DFT results

We ran RPBE//r2SCAN+rVV10 on the etch step (*N)SiF3 + COF2(g) → *N(COF) + SiF4(g) (COF2 breaking the last Si-N back bond; once the site has reacted with 2 HF) on β-Si$_{3}$N$_{4}$(0001) (F: 6.0 nm⁻², NH: 6.0 nm⁻²) (1.50 nm² cell) (remark: not checked against measurements; a better way to the gas may need less) and found that its desorption energy E$_{des}$ of the volatile product is -0.17 eV.

We ran rev-vdW-DF2//r2SCAN+rVV10 on the etch step (*N)(*O)2Si(NH2) + HF(g) + HF(g) → (*N)(*O)SiF(NH2) + *OH + HF(g) (HF breaking the Si-O back bond, with a second HF as the proton's relay) on non-crystalline Si$_{2}$N$_{2}$O with functional groups at areal densities of 1.7 nm⁻² (NH$_{2}$), 3.4 nm⁻² (OH) and 3.4 nm⁻² (NH) (at the Si that starts bonded to O at 1.63, O at 1.64, N at 1.71 and N at 1.72 Å, whose 1.63 Å bond breaks, 1.18 nm² cell) (remark: not checked against measurements; a better way to the gas may need less; its edge-sharing tetrahedra may be unusually reactive; one patch of a glass that a learned potential made; one site of one small amorphous model; the surface is metastable, as it has a lower form) and found that its desorption energy E$_{des}$ of the volatile product is 0.65 eV.